DFT results

HSE06 run on C vacancy with added 2 H near the interface of nitrided SiO2 on the polar faces of 4H-SiC, 3.8 Å into the 4H-SiC from interface 1, the Si face, (0001), of 4H-SiC against nitrided SiO2 (remark: one site in one model; this method missed its lab check) finished: +2/+1 trap level above the valence band edge of 4H-SiC = 1.47 eV, +1/0 trap level above the valence band edge of 4H-SiC = 1.58 eV, 0/-2 trap level above the valence band edge of 4H-SiC = 2.96 eV